Computed values

HSEsol gives a Cu₂Mg₄Zn(0001) slab (R-3m) (film thickness 7.0 Å) (remark: doubtful) a DOS within ~0.2 eV of EF of 0.331 states/eV per atom. r²SCAN predicts that Al₂Ga₂IrPt₃Zr₄ (Imm2) has a ρ_calc of 10.71 g/cm^3, a mean nearest-neighbour (NN) spacing of 2.669 angstrom, a unit-cell edge length a of 4.421 angstrom, a b of 12.21 angstrom, a lattice constant c of 7.678 angstrom and a mean nearest-neighbour (NN) distance of platinum for a coordination number of 11 of 2.889 angstrom. HSE03 predicts that a C₃Si₂Ti(100) slab (Imm2) (film thickness 9.4 Å) has a computed smallest valence-to-conduction band gap at the same k-point of 1.569 eV. HSE gives a (100) film of Ca₂CuFeO₃S (t ≈ 8 Å, outermost Fe atoms replaced with Co) a spin polarisation near the Fermi level of 36.34 % and a largest single-site spin moment (m_max) of 3.861 μ_B. r²SCAN+rVV10 gives Bi₂NiO₆Pt (R3) a largest single-site spin moment (m_max) of 1.637 μ_B. r²SCAN gives the (100) surface of YIrPtSi2 (P4/nmm) (10.2 Å film) a mean nearest-neighbour (NN) spacing of 2.520 angstrom, a geometric slab thickness excluding atomic radii of 8.514 angstrom and a shortest nearest-neighbor distance of 2.328 angstrom. HSE gives Cd₂STe₅Zn₄ (Cm) a mean nearest-neighbour (NN) distance of tellurium for a coordination number of 4 of 2.701 angstrom. HSE gives a (110) film of Sc2FePt (about 11 Å thick) a spin polarisation near the Fermi level of -0.69 % and a largest single-site spin moment (m_max) of 2.724 μ_B.